We ran r²SCAN on CsSb2F7 [C2/c] and found that its effective electron mass in the b direction is 1.8 mₑ, its m_e* (⊥ ab) is 3.8 mₑ and its electron effective mass along [100] is 17 mₑ.

When CaLaAl3O7 [P2_1, no. 4] is calculated with r²SCAN, the electron effective mass at 22° from [101] is 0.53 mₑ, the effective electron mass in the b direction is 0.57 mₑ and the [10−1]-direction electron mass is 0.60 mₑ.

We ran r²SCAN+rVV10 on Zn2PdCl8 [C2/m, no. 12] and found that its effective electron mass in the b direction is 16 mₑ, its electron effective mass at 10° from [101] is 18 mₑ and its electron effective mass at 30° from [10−1] is 25 mₑ.

We ran r²SCAN+rVV10 on Rb3K3SrI8 [R-3m, no. 166] and found that its in-plane (ab) electron effective mass is 0.36 mₑ and its electron effective mass along [001] is 0.35 mₑ.

When LaYNpO6 [P-31c, no. 163] is calculated with r²SCAN, the in-plane (ab) electron effective mass is 27 mₑ.

When ZnInF5 [C2/c] is calculated with r²SCAN, the electron effective mass m* along a direction tilted 2° from the reciprocal axis a* is 0.45 mₑ, the effective electron mass in the b direction is 0.47 mₑ and the effective electron mass at 2° to the c direction is 0.50 mₑ.

We ran r²SCAN+U+rVV10 on MnAl2I2Br6 [C2/m, no. 12] and found that its effective electron mass in the b direction is 21 mₑ and its electron effective mass at 19° from [101] is 24 mₑ.

When Cs2TlSb [P2_1/m, no. 11] is calculated with r²SCAN+rVV10, the effective electron mass in the b direction is 0.67 mₑ, the electron effective mass at 15° from [101] is 0.93 mₑ and the electron effective mass at 6° from [10−1] is 1.5 mₑ.